DFT results

When a surface Cu atom (bonded to 9 Cu, and to I of the adsorbate; level with the adsorbate-free surface's top heavy atom; one of 2 alike) beside intact adsorbed EtI on bare Cu(111) surface (at a coverage of 1.14/nm²) is calculated with r2SCAN+rVV10, the shortest bond length Cu-Cu is 2.51 Å, the longest bond length Cu-Cu is 2.57 Å and the bond length Cu-I (to the adsorbate) is 2.76 Å.